First-principles data

| Compound | Symmetry | Functional | Result |
|---|---|---|---|
| IrRhMnTi | #216 | r²SCAN | electrons per atom (filled shells, Ti 3d) 2.8; band centre from the Fermi level (filled shells, Ti 3d) -3.07 eV; electrons per atom (filled shells, Mn 3d) 5.5; band centre from the Fermi level (filled shells, Mn 3d) -3.16 eV; electrons per atom (filled shells, Rh 4d) 8.4; band centre from the Fermi level (filled shells, Rh 4d) -3.36 eV |
| In₃Pd₃Y₂Gd | #38 | r²SCAN | electrons per atom (filled shells, Pd 4d) 9.3; band centre from the Fermi level (filled shells, Pd 4d) -3.33 eV; electrons per atom (filled shells, In 5s) 1.1; band centre from the Fermi level (filled shells, In 5s) -5.81 eV; electrons per atom (filled shells, In 5p) 2.2; band centre from the Fermi level (filled shells, In 5p) -2.34 eV |